Simulation summary

r2SCAN run on Cr4BiSe8 (R-3m), Fe substituting for Cr (site 1 of 2), 1 in 8 finished: ΔE_sub = 1.2 eV